Computed values

With r²SCAN+rVV10, we obtain for TaB (041) (Cmcm, No. 63) an E_surf of 4.00 J/m2.